DFT results

[r2SCAN meta-GGA] amorphous InGaZnO4 of low density (4.75 g/cm³), O atom (bonded to 1 In, 1 Ga and 1 Zn; 2.91 Å from the defect) at interstitial H (charge -1; as a hydroxyl; nearest metals Ga at 2.5 Å, Zn at 2.7 Å, In at 2.8 Å, In at 3.1 Å and In at 3.1 Å) (remark: such values missed their lab check; a learned potential made the glass; metals trap two of the electrons, and in HSE06 such forms are almost never as stable as charge +1; includes a lasting rearrangement of the glass; the sign means little, as η is near 1): electric quadrupole coupling constant C_Q of the O-17 nucleus = 5.14 MHz, ηQ = 0.90